When an O atom (bonded to 2 In, 1 Ga and 1 Zn; 3.33 Å from the defect) at an O vacancy (charge 0; the missing O was bonded to 2 Ga and 1 Zn; nearest metals Ga at 1.5 Å, Ga at 1.7 Å, Zn at 2.1 Å, Ga at 3.2 Å and In at 3.5 Å) in amorphous InGaZnO_x (In/Ga/Zn molar ratio 10/1/1) is calculated with r²SCAN (remark: such values missed their lab check; a learned potential made the glass; it may ionize in a larger cell), the ¹⁷O quadrupole coupling C_Q (eQV_zz/h) is 3.98 MHz and the quadrupole asymmetry parameter η is 0.75.
When a Ga atom (bonded to 5 O; to 4 O without the defect; 3.85 Å from the defect) at an O vacancy with one H 3.0 Å away (charge -1; as H on metal; the missing O was bonded to 1 In, 1 Ga and 1 Zn; the metals nearest to the vacant site are Zn at 1.6 Å, In at 2.0 Å, Ga at 2.5 Å, Zn at 3.1 Å and Zn at 3.5 Å) in a-InGaZnO4 (cooling rate 270 K/ps) is calculated with HSE06 on r²SCAN geometries (remark: such values missed their lab check; a learned potential made the glass; it may ionize in a larger cell; metals trap two of the electrons, and in HSE06 such forms are almost never as stable as charge +1; includes a lasting rearrangement of the glass; the sign means little, as η is near 1), the ⁷¹Ga C_Q is -17.2 MHz.
When an O atom (bonded to 1 Ga and 2 Zn; 2.76 Å from the defect) at an O vacancy holding two H (charge +2; as one H on metal and a hydroxyl; the missing O was bonded to 2 Ga and 2 Zn; nearest metals Ga at 1.7 Å, Ga at 2.3 Å, Zn at 2.4 Å, Zn at 2.5 Å and Ga at 3.5 Å) in amorphous gallium-zinc oxide (2:1 Ga:Zn) is calculated with r²SCAN (remark: such values missed their lab check; a learned potential made the glass), the ¹⁷O quadrupole coupling C_Q (eQV_zz/h) is -4.58 MHz and the quadrupole asymmetry parameter η is 0.89.
When the reaction SiH3CH3* → SiH2CH3* + H* on Si-terminated NbSi2(10-12) precovered with 7.8 CH3 per nm² (1.53 nm² cell) is calculated with r²SCAN+rVV10//rev-vdW-DF2 (remark: the same calculation in rev-vdW-DF2 missed its lab check on clean surfaces' barriers; the surface itself rearranges; the barrier may be far too high, as the path may not begin at the reactant's lowest pose; the layer rearranges into a higher form than its reference, and a lower one may exist; may include a further rebuilding of the surface), the E_a from the adsorbed reactant is 0.26 eV.
When gaseous P(NMe2)2 (name: bis(dimethylamido)phosphorus) is calculated with G0W0@ωB97X-D3(BJ)//ωB97X-D3(BJ) (remark: not checked against measurements), the binding energy of occupied level 7, counted from the highest, with levels of like energy grouped is 11.1 eV, the binding energy of occupied level 8, counted from the highest, with levels of like energy grouped is 12.7 eV, the binding energy of occupied level 9, counted from the highest, with levels of like energy grouped is 13.2 eV, the binding energy of occupied level 10, counted from the highest, with levels of like energy grouped is 14.0 eV, the binding energy of occupied level 11, counted from the highest, with levels of like energy grouped is 14.3 eV and the binding energy of occupied level 12, counted from the highest, with levels of like energy grouped is 15.0 eV.
When gaseous WCl3(OH) (name: trichloro(hydroxo)tungsten) is calculated with G0W0@ωB97X-D3(BJ)//ωB97X-D3(BJ) (remark: not checked against measurements), the binding energy of occupied level 7, counted from the highest, with levels of like energy grouped is 13.1 eV, the binding energy of occupied level 8, counted from the highest, with levels of like energy grouped is 13.1 eV, the binding energy of occupied level 9, counted from the highest, with levels of like energy grouped is 13.6 eV, the binding energy of occupied level 10, counted from the highest, with levels of like energy grouped is 13.7 eV, the binding energy of occupied level 11, counted from the highest, with levels of like energy grouped is 14.0 eV and the binding energy of occupied level 12, counted from the highest, with levels of like energy grouped is 14.1 eV.
We ran r²SCAN+rVV10 on the etch step HF(g) → F (on 1 Al) + H (on 1 O), with the surface's O-Al and O-Al parted (HF splitting its H-F bond, starting over Al and O) on amorphous Al2O3 with 7.2 F per nm² (1.11 nm² cell) (remark: one patch of a glass that a learned potential made; the surface is metastable, as it has a lower form) and found that its fluorine–hydrogen separation in the transition state for the bond that breaks is 1.06 Å and its transition-state imaginary frequency ν‡ (lower limit) is 316 1/cm.
We ran r²SCAN on HSE06 geometries on Hf on Al's site next to Sc on Al's site in wurtzite AlN in P63mc (charge -1, spin 1, about Cs symmetry, nucleus: Sc with 4 N at 2.09 to 2.15 Å, part of the defect, 2.79 Å from the atom with the most spin) (remark: not checked against measurements) and found that its e²qQ/h of ⁴⁵Sc is -17.6 MHz.
We ran r²SCAN on Pd2Si in P-62m, #189 (Fe2P structure, under uniaxial tensile stress along [0001]) (remark: this method missed its lab check; in r2SCAN an instability sets in before the peak) and found that its theoretical tensile strength, taken at the first true-stress peak is 23.7 GPa and its normalised ideal strength σ_id/E is 0.338.
When the Cr(CO)4⁺ + NH3 dissociation channel of isolated Cr(CO)4(NH3)⁺ is calculated with ωB97M-V//ωB97X-D3(BJ) (remark: not checked against measurements; far from the other functionals; the double hybrid and the other functionals disagree; a ground state's spin is unsure), the 0 K dissociation energy is 1.13 eV.
We ran RPBE//r²SCAN+rVV10 on the reaction Si3H8(g) → Si3H7* + H* (dissociative adsorption) at neighbouring atoms of two dimers in one row (bare Si and bare Si) on otherwise H-terminated Si(001)-(2×1) (2.36 nm² supercell) (remark: not checked against measurements) and found that its E_ads of the unreacted molecule (negative = bound) is 0.28 eV and its product energy referenced to the separated reactants is -1.94 eV.
We ran r²SCAN+rVV10 on rev-vdW-DF2 geometries on an ordered monolayer of the phosphonic acid C2H7O3P (R-PO(OH)2 → RPO3H* + ½ H2, R = ethyl) on pristine (110) face of NiAl (remark: not checked against measurements; a small difference, which magnifies errors) and found that its ΔE per added molecule (3.46 → 4.33 molecules/nm², ΔE < 0 favorable) is -2.5 eV.
When O vacancy close to the Si(110)/SiO2 interface (0.7 Å into the amorphous SiO2 from interface 1, total charge 0, reaction: Si-Si + H2 → Si-H + H-Si) is calculated with r²SCAN+rVV10 (remark: one path at one site in one model; may include a change elsewhere in the stack; not checked against measurements), the barrier for the forward reaction is 1.55 eV, the E_a,rev is 2.33 eV and the ΔE_rxn is -0.78 eV.
When Hf–O bond cleavage in Hf(OH)F2-OHf(OH)3 (a cluster model of HfO2) by HF together with H3O⁺ in aqueous solution (alternative to the lowest reaction path found, bond from metal to entering group formed first, 3 extra explicit waters, c(etchant) = 1 mol/L, etchant fragments already together) is calculated with PBE0-D3(BJ)/SMD//B3LYP-D4 (remark: this method missed its lab check; a structure keeps a stray imaginary mode; the metal has fewer neighbors than in many solids, so may react far more easily than its film; the metal may hold too few waters; ωB97M-V's barriers on metals are below measured ones; forms with a further bridge, which can be much lower, were left out), the Gibbs free energy barrier at 25 °C (largest rise from the reactants or any preceding minimum) is 65.0 kJ/mol.
We ran r²SCAN molecular dynamics on one impact of a neutral 50 eV Ar atom on Mo(110), with half a layer of O in threefold hollows (2×1) (incident at 30° from the normal, on a line that passes 0.18 Å from Mo at the top and 1.82 Å from O 1.1 Å above the top, slab at 0 K) (remark: not checked against measurements; one trajectory, not a mean) and found that its Ar kinetic energy after reflection is 11.76 eV, its energy ratio E_1/E_0 of the scattered Ar projectile is 23.5 %, its final polar angle of the scattered Ar atom relative to the surface normal is 25 degrees and its angular deflection of the scattered argon from its initial direction is 162 degrees.
When the Ir_Ga defect in beta-Ga2O3 in C2/m, #12 (charge +2, spin 1, on the Ga site with 6 O at a mean 2.00 Å, about Cs symmetry, nucleus: Ir with 6 O at 1.91 to 2.01 Å, part of the defect and with the most spin) is calculated with DD-PBE0 on HSE06 geometries (remark: transition-metal guests' couplings missed their lab check; the orbital term is left out, and may be large; the isotropic part lacks core polarization), the anisotropic ¹⁹³Ir hyperfine constant b (A∥ = a + 2b) is 10.7 MHz.